{"compound": "w-AlN", "system": "Mg_Al–Ti_Al complex, charge +1, spin 1/2, about Cs symmetry, nucleus: Al with 4 N at 1.89 Å, 2.87 Å from the atom with the most spin", "method": "r²SCAN on HSE06 geometries", "remark": "rough, as it's sensitive to the k-mesh; the isotropic part lacks core polarization", "isotropic ²⁷Al hyperfine coupling a [MHz]": 6.01, "axial ²⁷Al hyperfine coupling b (A∥ = a + 2b) [MHz]": 0.40}
{"compound": "corundum (Al2O3)", "system": "Ca_Al–V_O complex, charge 0, spin 1/2, about C1 symmetry, nucleus: Al with 5 O at 1.76 to 1.98 Å, 3.79 Å from the atom with the most spin", "method": "r²SCAN on HSE06 geometries", "remark": "the isotropic part lacks core polarization", "isotropic ²⁷Al hyperfine coupling a [MHz]": 31.4, "axial ²⁷Al hyperfine coupling b (A∥ = a + 2b) [MHz]": 5.01}